Simulation summary

compound, space group, system, theory, metastable (3+/2+) defect level above the top of the valence band [eV], metastable (2+/1+) defect level above the top of the valence band [eV], metastable (1+/0) defect level above the top of the valence band [eV]
rhombohedral lanthanum aluminate, "R3̄c, rhombohedral", hafnium incorporated on the aluminum sublattice next to nitrogen incorporated on the oxygen sublattice (Hf_Al–N_O), DFT (r2SCAN), 0.20, 0.45, 0.69